With r2SCAN+U+rVV10, we obtain for K3NaCr2Br9 (space group P-3m1, #164) a site moments (Cr) of 3.25 μB.
With DFT (r2SCAN), we obtain for La2PtAgGe4 (space group Amm2, #38) an electrons per atom (filled shells, La 5d) of 2.1, a band centre from the Fermi level (filled shells, La 5d) of -2.59 eV, an electrons per atom (filled shells, La 4f) of 0.2, a band centre from the Fermi level (filled shells, La 4f) of -1.75 eV, an electrons per atom (filled shells, Pt 5d) of 8.9 and a band centre from the Fermi level (filled shells, Pt 5d) of -4.14 eV.
With DFT (r2SCAN), we obtain for MgIn5Ga2 (space group I4/mmm, #139) a resistivity times mean free path along worst axis of 8.93 ×10⁻¹⁶ Ω m².
With DFT (r2SCAN), we obtain for Zr4AuZn5 (space group C2/m, #12) a nearest neighbours (Zn–Zn) of 2.56 Å, a nearest neighbours (Au–Zn) of 2.70 Å and a nearest neighbours (Zr–Zn) of 2.72 Å.